Formula; Space group; Case; Functional; Remark; Result
ThAu2InAl; Pnma; no spin; r2SCAN; -; mean atomic volume 21.5 Å3/atom
NiAs-type platinum monobismuthide; -; -; r²SCAN-L; -; magnetic moment per atom 0.00 Bohr magnetons per atom
tetragonal SmCeN2; I4_1/amd, tetragonal; -; r2SCAN; -; "shear modulus G 95 GPa; elastic modulus 233 GPa"
tetragonal BeCu2SiS4(112) surface; I-4, tetragonal; against: water; r²SCAN+rVV10; "from the mean of two faces 0.9 eV apart; a learned potential puts a cut that couldn't be used 0.11 J/m² lower"; "IE (semilocal DFT) 6.37 eV; CBM depth below vacuum (semi-local functional) 4.26 eV"